First-principles data

[r2SCAN] HfIr3Al2 in P4/mmm: interband imaginary permittivity ε″ at 0.5 eV = 20, interband imaginary permittivity ε″ at 0.75 eV = 12, interband imaginary permittivity ε″ at 1 eV = 6.4, interband imaginary permittivity ε″ at 1.25 eV = 5.2, interband imaginary permittivity ε″ at 1.5 eV = 6.9, interband imaginary permittivity ε″ at 2 eV = 15
[r2SCAN] Nb3WMo8 in Immm: interband imaginary permittivity ε″ at 3 eV = 23, interband imaginary permittivity ε″ at 5 eV = 21
[r2SCAN] CaY2Ag3In3 in Amm2: interband imaginary permittivity ε″ at 0.5 eV = 27, interband imaginary permittivity ε″ at 0.75 eV = 41, interband imaginary permittivity ε″ at 1 eV = 45, interband imaginary permittivity ε″ at 1.25 eV = 34, interband imaginary permittivity ε″ at 1.5 eV = 24, interband imaginary permittivity ε″ at 2 eV = 18
[r2SCAN] Mn2Co4Zn3 in P-3m1: interband imaginary permittivity ε″ at 0.5 eV = 43, interband imaginary permittivity ε″ at 0.75 eV = 23, interband imaginary permittivity ε″ at 1 eV = 22, interband imaginary permittivity ε″ at 1.25 eV = 21, interband imaginary permittivity ε″ at 1.5 eV = 16, interband imaginary permittivity ε″ at 2 eV = 15
[r2SCAN] SrMgCu2 in Pmmn: interband imaginary permittivity ε″ at 3 eV = 4.1, interband imaginary permittivity ε″ at 5 eV = 2.5
[r2SCAN] BaAgO2 in P4/mmm: interband imaginary permittivity ε″ at 0.5 eV = 0.00, interband imaginary permittivity ε″ at 0.75 eV = 0.02, interband imaginary permittivity ε″ at 1 eV = 0.18, interband imaginary permittivity ε″ at 1.25 eV = 0.58, interband imaginary permittivity ε″ at 1.5 eV = 0.73, interband imaginary permittivity ε″ at 2 eV = 0.80
[r2SCAN] La2RhAgGa in P21/m: interband imaginary permittivity ε″ at 3 eV = 12, interband imaginary permittivity ε″ at 5 eV = 6.7
[r2SCAN] Ta2RhPt in Cmmm: interband imaginary permittivity ε″ at 0.5 eV = 25, interband imaginary permittivity ε″ at 0.75 eV = 19, interband imaginary permittivity ε″ at 1 eV = 21, interband imaginary permittivity ε″ at 1.25 eV = 21, interband imaginary permittivity ε″ at 1.5 eV = 23, interband imaginary permittivity ε″ at 2 eV = 32
[r2SCAN] Hf3Zn3N in Fd-3m: interband imaginary permittivity ε″ at 0.5 eV = 46, interband imaginary permittivity ε″ at 0.75 eV = 53, interband imaginary permittivity ε″ at 1 eV = 38, interband imaginary permittivity ε″ at 1.25 eV = 29, interband imaginary permittivity ε″ at 1.5 eV = 20, interband imaginary permittivity ε″ at 2 eV = 19
[r2SCAN] Y5MgAg6 in Immm: interband imaginary permittivity ε″ at 0.5 eV = 104, interband imaginary permittivity ε″ at 0.75 eV = 41, interband imaginary permittivity ε″ at 1 eV = 22, interband imaginary permittivity ε″ at 1.25 eV = 13, interband imaginary permittivity ε″ at 1.5 eV = 9.0, interband imaginary permittivity ε″ at 2 eV = 5.9
[r²SCAN+rVV10] La4PtPTe2 in P2/m: interband imaginary permittivity ε″ at 3 eV = 7.4, interband imaginary permittivity ε″ at 5 eV = 8.3
[r2SCAN] CaBi(AsO4)2 in I-4: interband imaginary permittivity ε″ at 0.5 eV = 6.9, interband imaginary permittivity ε″ at 0.75 eV = 9.2, interband imaginary permittivity ε″ at 1 eV = 7.6, interband imaginary permittivity ε″ at 1.25 eV = 3.4, interband imaginary permittivity ε″ at 1.5 eV = 2.1, interband imaginary permittivity ε″ at 2 eV = 1.5